Simulation summary

A freestanding sheet of ordered Ge0.5Sn0.5Se2 (on the lattice of ZrSnSe4) was studied in HSE06, where its calculated bandgap energy equals 0.8 eV.
tetragonal Co3NiRu4 (space group P4/mmm) was studied in PBEsol, where its calculated bandgap energy equals 0.0 eV.